PBEsol ΔSCF on r²SCAN+rVV10 geometries run on F/a-HfO2 at 6.7 F atoms nm⁻², Xe atom (no bond to the surface) of reacted XeF2 (split into Xe (with no bond to the surface) and 2 × F (on Hf)), surface coverage 0.84 nm⁻² (remark: its lab check passed, but had no case like this; one small patch, and a learned potential made the glass; the surface is metastable, as it has a lower form; other products may be lower) finished: Xe 3d5/2 binding energy (referenced to the vacuum level of the adsorbate-free surface, calibrated to one measured line) = 675.13 eV